Simulation summary

compound, space group, case, theory, remark, result
trigonal V2CdC, P-3m1, face: (1 0 6), r²SCAN, -, weighted surface energy of the Wulff shape 0.46 J/m2; area fraction of the dominant facet family in the Wulff shape 82 %; flatness of the equilibrium crystal shape 9.7; elongation of the equilibrium morphology 1; Wulff shape sphericity Ψ 0.44; {106} Wulff area fraction 17 %
Mn8Sb16O33, Pm, -, r2SCAN+U, -, calculated E_gap 1.61 eV
rhombohedral Ta2Be17, R-3m, (01-11) face, r²SCAN, -, γ_surf 2.74 J/m2
tetragonal Hf8Te7, I4mm, -, r2SCAN+D4, -, volume per atom 26.8 Å^3/atom
tetragonal Na2ZnSiSe4, P4/nbm, -, r2SCAN+rVV10, -, weighted surface energy of the Wulff shape 0.36 J/m2; area fraction of the dominant facet family in the Wulff shape 31 %; flatness of the equilibrium crystal shape 1; elongation of the equilibrium morphology 2.29; Wulff shape sphericity Ψ 0.88; formation energy E_f of 5 nm NPs -0.845 eV per atom
rhombohedral Mg3RuI8, R-3m, Li incorporated on the Mg sublattice (LiMg), "r2SCAN, against HSE06's band edges", relaxed again to a volume 10% larger than its try's, ionisation energy of the defect's deepest level with respect to the closer band edge 1.08 eV; acceptor ionisation energy (E_A − E_V) 1.08 eV; classical barrier for nonradiative carrier capture 3.57 eV; photon energy at the acceptor emission maximum 1.44 eV
NaLiSr2Th2Cu5Si5, R3m, -, r2SCAN+rVV10, -, heat of formation -0.46 eV per atom
monoclinic Mg3Sc2O6, C2/m, -, HSE06, -, magnetic moment per atom 0.00 Bohr magnetons per atom
cubic MgFeIr2, Fm-3m, -, r²SCAN, -, heat of formation -0.29 eV per atom
orthorhombic MgSi2O5, Cmme, -, r²SCAN, -, heat of formation -3.01 eV per atom
Sc3Ge10SbTe16, P-1, -, r2SCAN+rVV10, -, heat of formation -0.36 eV per atom
cubic MgSeO4·3H2O, P213, -, r²SCAN, -, ρ_calc 2.55 g cm⁻³; E_hull (compound itself excluded from the hull) 23 meV atom⁻¹; cohesive energy (E_coh) 3.79 eV per atom
orthorhombic ScTi5N3, Pmn21, (011) face, r²SCAN, -, γ_surf 2.30 J/m2
rhombohedral Ta8Ir8Cu3Ga3Sn5, R3m, -, r²SCAN, -, shear modulus 58 GPa; Young's modulus of elasticity 160 GPa
monoclinic Hg9Cd9Zn2Te4S16, P2, -, r2SCAN+rVV10, -, ρ_calc 6.30 g cm⁻³; E_hull (compound itself excluded from the hull) 37 meV atom⁻¹; cohesive energy (E_coh) 2.54 eV per atom
trigonal HfGe2O6, P-31m, -, r²SCAN, -, ρ_calc 7.49 g cm⁻³; E_hull (compound itself excluded from the hull) 27 meV atom⁻¹; cohesive energy (E_coh) 5.91 eV per atom
monoclinic LiCa3AlAs2S2, P2/m, -, r2SCAN+rVV10, -, incompressibility 60 GPa
Ni7Pd, Fm-3m, interstitial H, r²SCAN, -, E_b of one added H atom -0.09 eV; relaxation volume Ω_rel of an interstitial hydrogen atom 2.4 Å3
orthorhombic Al4BiSb3, Pmn21, -, r2SCAN+rVV10, -, incompressibility 55 GPa
tetragonal Lu2O2Te, I4/mmm, -, r²SCAN, -, incompressibility 92 GPa
ScSbO3, R-3, -, r²SCAN, -, r2SCAN-calculated ε_inf 3.76
rhombohedral Rb15Ag8Tb8CuCl48, R3, -, PBEsol, 4f moments left out, magnetic moment per atom 0.00 Bohr magnetons per atom
triclinic Ba7Bi2Te4, P1, -, r2SCAN+rVV10, -, calculated E_gap 1.49 eV
NaTiS4, P21/c, -, r2SCAN+rVV10, -, shear modulus 17 GPa; Young's modulus of elasticity 43 GPa
Ni5PtZn2, I4/mmm, (001) surface, r²SCAN, -, γ_surf 2.00 J/m2
orthorhombic Nb3MoCrSiB2, Fmm2, -, r²SCAN, -, shear modulus 164 GPa; Young's modulus of elasticity 405 GPa
tetragonal Ag2InAlTe4, I-42m, -, HSE06+D3, -, magnetic moment per atom 0.00 Bohr magnetons per atom
tetragonal FeCo4Al3, P4/mmm, -, r²SCAN, -, volume per atom 11.4 Å^3/atom
rhombohedral Th3ZrO8, R-3m, -, r²SCAN, -, ρ_calc 9.21 g cm⁻³; E_hull (compound itself excluded from the hull) 63 meV atom⁻¹; cohesive energy (E_coh) 7.85 eV per atom
K2S11, C2, -, r2SCAN+rVV10, -, heat of formation -0.34 eV per atom
triclinic K5As4, P-1, -, r2SCAN+rVV10, -, incompressibility 14 GPa
hexagonal V2S3, P6322, -, r²SCAN, -, calculated smallest valence-to-conduction band separation at the same k-point 0.19 eV